DFT results

At the rev-vdW-DF2 level, [CH3][N]1[SiH2]2[N]([CH3])[C]12[CH3] adsorbed on Ni/Si-terminated NiSi(010) (axes b < a < c) (remark: a bond is so stretched that an adsorbate may be little more than its pieces; some starts fell apart, so it may be short-lived) shows a sum of net atomic Bader charges over the adsorbate of -0.83 e, a work function change upon adsorption at one adsorbate per 1.16 nm² of -0.91 eV and a highest unscaled harmonic adsorbate frequency ω$_{max}$ of 3017 cm^-1.

At the HSE06 on r2SCAN geometries level, an O atom (bonded to 4 Zn; 2.01 Å from the defect) at interstitial H (charge +1; as a hydroxyl; nearest metals In at 2.5 Å, Zn at 2.5 Å, Zn at 2.6 Å, Zn at 2.8 Å and Zn at 2.8 Å) in amorphous In-Zn-O with In:Zn = 1:5 (remark: such values missed their lab check; a learned potential made the glass; includes a lasting rearrangement of the glass) shows a ¹⁷O QCC (C_Q) of -2.28 MHz.

At the RPBE ΔSCF on r2SCAN+rVV10 geometries level, an I atom (bonded to Ti of the surface) of reacted SiI4 (split into I3Si (on Ti) and I (on Ti)) on bare (100) face of TiN (adsorption density 0.86 nm⁻²) (remark: its lab check passed, but had no case like this; other products may be lower) shows an I 3d5/2 core-level binding energy relative to E$_F$ (calibrated against one experimental peak) of 618.97 eV.

According to HSE06 hybrid DFT, Zn on Sn's site next to a vacancy of O in rutile SnO2 [P42/mnm] (in its lowest form at each charge) (remark: the supercell may bias an open shell's anisotropy; not checked against measurements) has a CTL (+1/0) referenced to the valence band edge, cell volume changed hydrostatically by -1.5% of 0.666 eV, a CTL (+1/0) referenced to the valence band edge, cell volume changed hydrostatically by +1.5% of 0.706 eV, an ε(+1/0) − E$_{VBM}$ at +2% biaxial (001) strain of 0.715 eV, a thermodynamic transition level (+1/0) relative to the valence band maximum, uniaxial stress along [100] giving -1% strain, energetically preferred orientation of 0.687 eV and a thermodynamic transition level (+1/0) relative to the valence band maximum, uniaxial stress along [100] giving +1% strain, energetically preferred orientation of 0.697 eV.